Calculated properties

Mn4Co8Al2SnSi (#12)
functional: GGA-PBEsol
mean interatomic distance between tin and its 8 nearest neighbouring atoms: 2.535 angstrom
mean interatomic distance between silicon and its 8 nearest neighbouring atoms: 2.391 angstrom